DFT results

With HSE06@PBE, we obtain for the (100) GaAl2P2As surface (space group Imm2) (film thickness 11.7 Å) an electron affinity of 4.08 eV.
With DFT (PBEsol), we obtain for the (001) surface of ferruccite (NaBF4) (space group Cmcm) (6.9 Å film) an electron affinity of 1.54 eV.
Calculations on a (100)-cut slab of magnesium fluoride (MgF2) (approximately 9 Å thick, with H on the outermost F sites) with HSE06@PBE yield an electron affinity of 1.75 eV.
With revPBE+D3(BJ), we obtain for the (110) chalcopyrite magnesium silicon arsenide surface (film thickness 10.5 Å) an electron affinity of 3.96 eV.
Calculations on the (11-20) Ca3S2Se surface (space group P-6m2) (film thickness 10.0 Å) with HSE06@PBE yield an electron affinity of 2.06 eV.
In the lab, CuInS2 (chalcopyrite, I-42d) shows an electron affinity of 4.04 eV. With r2SCAN meta-GGA, we obtain for the (110) chalcopyrite copper indium sulfide surface (film thickness 9.7 Å) an electron affinity of 4.30 eV.
In the lab, SiO2 (amorphous) shows an electron affinity of 0.9 eV (300 K, approximate). Calculations on the (0001) surface of α-quartz SiO2 (space group P3121) (5.5 Å film) with HSEsol yield an electron affinity of 4.45 eV.
Calculations on the (11-20) RbO3Br surface (space group R3m) (film thickness 9.2 Å) with DFT (PBEsol) yield an electron affinity of 2.51 eV.